DFT results

Compound; Space group; Method; Unsigned quadrupole coupling constant (QCC) of Au [MHz]; Highest-frequency Au NQR line [MHz]
NiAuGa2Te4; I-4; r2SCAN+rVV10; 12.4; 6.45